SiH₂ adsorbed on OH-terminated amorphous HfO₂ (6.7 OH nm⁻²), coverage 0.84 per nm², reacted: SiOH3 (with OH from the surface, on O); ωB97M-V//r2SCAN+rVV10 (remark: not checked against measurements; one small patch, and a learned potential made the glass; other products may be lower); reaction energy for chemisorption from the gas, with reaction at the surface (negative = exothermic): -0.61 eV
H₂S on an unpassivated Si(100) wafer surface, p(2×2) with buckled dimers, coverage 0.85 per nm², reacted: split into SH (on Si) and H (on Si), 1 S-H bond opened; rev-vdW-DF2//r2SCAN+rVV10 (remark: the same calculation in r2SCAN+rVV10 missed its lab check; other products may be lower); reaction energy for chemisorption from the gas, with reaction at the surface (negative = exothermic): -2.15 eV